| formula | symmetry | system | method | computed electronic band gap [eV] |
|---|---|---|---|---|
| SrFeCoSi2 | I-4m2 | +2.25% biaxial strain in the (001) plane | HISS | 0.00 |